Calculations on cobalt nickel vanadium selenide (CoNiV4Se8) in P-1, #2 (under an applied pressure of 5 GPa) with r²SCAN yield an a-axis length of 6.515 Å, a lattice parameter b of 6.673 Å, a cell parameter along the c axis of 6.704 Å, a density ρ of 6.976 g cm⁻³, an average nearest-neighbor distance of 2.402 Å and a minimum distance from Ni to its nearest neighbors of 2.406 Å.